DFT results

According to r2SCAN, SrRh2BeSi (space group I4mm) has a G of 53 GPa and a Young's modulus (Y) of 127 GPa. At the r2SCAN level, AuSrN (space group C2/m, no. 12) shows a G of 14 GPa and a Young's modulus (Y) of 38 GPa. According to r2SCAN, IrLa$_{2}$As$_{2}$ (space group P6$_{3}$/mmc, no. 194) has a G of 34 GPa and a Young's modulus (Y) of 91 GPa. According to PBE, IrZrSi (space group Pnma, no. 62) has a G of 111 GPa and a Young's modulus (Y) of 282 GPa. According to r2SCAN, CsCl-type CdLu has a G of 33.9 GPa and a Young's modulus (Y) of 87 GPa. At the r2SCAN level, Th2S3-type Ti$_{2}$O$_{3}$ shows a G of 162 GPa and a Young's modulus (Y) of 403 GPa. In experiments on Ti2O3 (α-Al2O3 type, R-3c), the shear modulus is 93.92 GPa (300 K, Hill average of single-crystal constants, ultrasonic pulse). According to r2SCAN+rVV10, CuNaO$_{2}$ (space group Cmcm, no. 63) has a G of 27.6 GPa and a Young's modulus (Y) of 71.8 GPa. At the r2SCAN level, Li$_{2}$CO$_{3}$ (space group P4$_{2}$mc, no. 105) shows a G of 19.3 GPa and a Young's modulus (Y) of 52 GPa. According to r2SCAN+rVV10, W$_{5}$Cs$_{3}$S$_{10}$F$_{3}$ (space group P$\bar{1}$, no. 2) has a G of 19 GPa and a Young's modulus (Y) of 49 GPa. According to r2SCAN+rVV10, Hg3ZnSe4 (space group I-42m) has a G of 16 GPa and a Young's modulus (Y) of 43 GPa. According to r2SCAN, TlMo3Te3 (space group P63/m) has a G of 21 GPa and a Young's modulus (Y) of 52 GPa. According to r2SCAN, Ga$_{2}$Os$_{5}$TaHf$_{2}$ (space group R$\bar{3}$m, no. 166) has a G of 114 GPa and a Young's modulus (Y) of 299 GPa. According to r2SCAN, Be$_{2}$Ta$_{3}$ (space group P4/mbm, no. 127) has a G of 114.8 GPa. At the r2SCAN level, Rb3TlLa2O4 (space group R-3m) (no spin) shows a G of 23 GPa and a Young's modulus (Y) of 60 GPa. According to r2SCAN, BeGdB (space group P$\bar{6}$m2, no. 187) has a G of 73.9 GPa and a Young's modulus (Y) of 180 GPa. According to r2SCAN+rVV10, Pt$_{3}$Rb$_{2}$Te$_{4}$ (space group Fmmm, no. 69) has a G of 9 GPa and a Young's modulus (Y) of 24 GPa.